First-principles data

## Ga2In2HgCl6 (No. 2)
r2SCAN+rVV10 results
closest Ga–Cl contact distance: 2.22 Å
closest In–Cl contact distance: 3.05 Å
closest Hg–In contact distance: 3.20 Å

## C5H5CuIN3O2 (No. 14)
r2SCAN+rVV10 results
enthalpy of formation: -0.1 eV atom⁻¹